* Ir_3 on α-cristobalite SiO₂(101) with 4.9 Cl/nm², lowest heaped or upright form: r2SCAN+rVV10 shortest Ir-Ir distance within the cluster 2.35 Å, shortest distance to a surface Cl atom 2.40 Å, net Bader charge on the cluster -0.06 e, net Hirshfeld spin moment on the cluster 2.9 μB, adhesion energy against the free cluster frozen in this shape (positive if bound) 1.80 eV
* 5-atom Ir cluster on hydroxylated α-Al₂O₃(0001), with 15.3 bridging OH per nm², lowest heaped or upright form: r2SCAN+rVV10 shortest Ir-Ir distance within the cluster 2.35 Å, shortest distance to a surface O atom 2.13 Å, net Bader charge on the cluster -0.18 e, net Hirshfeld spin moment on the cluster 4.8 μB, adhesion energy against the free cluster frozen in this shape (positive if bound) 2.93 eV
* a 2-atom Ir cluster on graphene, lowest flat-lying form: r2SCAN+rVV10 shortest Ir-Ir distance within the cluster 2.31 Å, shortest distance to a surface C atom 2.14 Å, net Bader charge on the cluster 0.20 e, net Hirshfeld spin moment on the cluster 1.8 μB, adhesion energy against the free cluster frozen in this shape (positive if bound) 1.25 eV
* Ir4 cluster adsorbed on clean TaC(100), lowest flat-lying form: r2SCAN+rVV10 shortest Ir-Ir distance within the cluster 2.66 Å, shortest distance to a surface C atom 1.90 Å, net Bader charge on the cluster -1.98 e, net Hirshfeld spin moment on the cluster 0.0 μB, adhesion energy against the free cluster frozen in this shape (positive if bound) 17.79 eV
* adsorbed iridium cluster of 6 atoms on single-layer MoSe₂, lowest flat-lying form: r2SCAN+rVV10 (remark: the program warned about an electronic state) shortest Ir-Ir distance within the cluster 2.29 Å, shortest distance to a surface Se atom 2.36 Å, net Bader charge on the cluster -0.06 e, net Hirshfeld spin moment on the cluster 2.2 μB, adhesion energy against the free cluster frozen in this shape (positive if bound) 4.01 eV
* Ir_5 cluster adsorbed on Mo(110), lowest heaped or upright form: r2SCAN+rVV10 shortest Ir-Ir distance within the cluster 2.53 Å, shortest distance to a surface Mo atom 2.42 Å, net Bader charge on the cluster -2.69 e, net Hirshfeld spin moment on the cluster 0.0 μB, adhesion energy against the free cluster frozen in this shape (positive if bound) 19.25 eV